Zr4NO(110) (I41md), 5.4 Å thick layer
functional: r2SCAN
remark: doubtful: it includes the strain energy of another functional's geometry
surface energy γ: 2.3 J m⁻²

Ce2Ru2Al (Cmce), (010) surface, 9.9 Å film
functional: HSE06
remark: doubtful: it includes the strain energy of another functional's geometry
surface energy γ: 1.4 J m⁻²